Calculated properties

AuCu5Sn6 (C2/m), +6.75% shear strain between [001] and [010]
functional: GGA-PBEsol
mean nearest-neighbour distance: 2.575 Å
minimum first-shell distance around Cu: 2.483 Å
longest Cu bond length in the first coordination shell: 2.838 Å

AlTe$_{3}$ (Cmcm), using the ScTe$_{3}$ cell parameters
functional: rev-vdW-DF2
mean nearest-neighbour distance: 2.937 Å
Al-site bond length averaged over the 9 nearest neighbours: 3.280 Å

Mg$_{5}$NiIn (P4/mmm), (001) in-plane biaxial strain of +1.5%, no out-of-plane cell relaxation
functional: r²SCAN
mean nearest-neighbour distance: 2.802 Å
minimum first-shell distance around In: 3.107 Å
longest In bond length in the first coordination shell: 3.210 Å

MnFe$_{6}$Ge (P$\bar{6}$m2), +3.6% axial strain along [11$\bar{2}$0] at fixed cross-section
functional: r²SCAN
mean nearest-neighbour distance: 2.517 Å
minimum first-shell distance around Mn: 2.587 Å
longest Mn bond length in the first coordination shell: 2.946 Å

Mn4S3Se (P3m1), on the lattice of Cd4S3Se
functional: GGA-PBEsol
mean nearest-neighbour distance: 2.536 Å
Mn-site bond length averaged over the 4 nearest neighbours: 2.556 Å

Pd$_{4}$Co$_{4}$Si$_{3}$Ge (I4mm), using the Pd$_{4}$Pt$_{4}$Si$_{3}$Ge cell parameters
functional: GGA-PBEsol
mean nearest-neighbour distance: 2.406 Å
Co-site bond length averaged over the 12 nearest neighbours: 2.681 Å

C$_{16}$H$_{10}$ZnN$_{4}$O$_{2}$ (P$\bar{1}$), +2.4% axial strain along [100] at fixed cross-section
functional: HSE06+D3
mean nearest-neighbour distance: 1.194 Å
minimum first-shell distance around H: 1.082 Å
longest H bond length in the first coordination shell: 1.086 Å

YTa$_{4}$Mn$_{5}$ (P4/mmm), using the YHf$_{4}$Mn$_{5}$ cell parameters
functional: GGA-PBEsol
mean nearest-neighbour distance: 2.693 Å
mean distance between the Ta site and its first-shell neighbors: 2.814 Å

CoMnO$_{2}$F$_{2}$ (Cmmm), using the CrMnO$_{2}$F$_{2}$ cell parameters
functional: r2SCAN+rVV10
mean nearest-neighbour distance: 1.931 Å
Co-site bond length averaged over the 6 nearest neighbours: 1.972 Å

Mo$_{2}$Ni (I4/mcm), using the Nb$_{2}$Ni cell parameters
functional: r²SCAN
mean nearest-neighbour distance: 2.515 Å
Mo-site bond length averaged over the 15 nearest neighbours: 2.990 Å

Ti$_{3}$CoPd$_{2}$Ge$_{3}$ (Amm2), (001) in-plane biaxial strain of +1%, no out-of-plane cell relaxation
functional: r²SCAN
mean nearest-neighbour distance: 2.490 Å
minimum first-shell distance around Ti: 2.654 Å
longest Ti bond length in the first coordination shell: 3.445 Å

PdCuSn$_{4}$ (P4/mmm), +1.5% axial strain along [001] at fixed cross-section
functional: r²SCAN
mean nearest-neighbour distance: 2.802 Å
minimum first-shell distance around Pd: 2.817 Å
longest Pd bond length in the first coordination shell: 2.817 Å

CoNi$_{2}$InSb (P3m1), using the PdNi$_{2}$InSb cell parameters
functional: r²SCAN
mean nearest-neighbour distance: 2.521 Å
Co-site bond length averaged over the 11 nearest neighbours: 2.724 Å

Nb, (110) in-plane biaxial strain of +1.6%, no out-of-plane cell relaxation
functional: r²SCAN
mean nearest-neighbour distance: 2.874 Å
minimum first-shell distance around Nb: 2.874 Å
longest Nb bond length in the first coordination shell: 2.905 Å

Ba3Ca2Nb4O15 (P3m1), on the lattice of Ba3Sr2Nb4O15
functional: HSE
mean nearest-neighbour distance: 2.056 Å

Ni$_{5}$CuAl$_{4}$ (P4/mmm), using the Ni$_{5}$CuGa$_{4}$ cell parameters
functional: r²SCAN
mean nearest-neighbour distance: 2.470 Å
mean distance between the Al site and its first-shell neighbors: 2.584 Å